DFT results

Ba₂Pd₆SiP (space group R-3m, #166) by r2SCAN → ρλ along the worst axis 33.2 ×10⁻¹⁶ Ω m²
ScPd7 (space group Fm-3m) by r2SCAN → ⟨q_Bader⟩(Sc) 1.67 e, ⟨q_Bader⟩(Pd) -0.24 e